Task: estimate the rev-vdW-DF2 result for Zn_6 on bare Si(100)-p(2×2) featuring buckled surface dimers, no passivation (adsorption only, no surface reaction) (remark: the same calculation in r2SCAN+rVV10 missed its lab check).
Answer: total energy difference, heaped or upright configuration minus flat-lying configuration 1.15 eV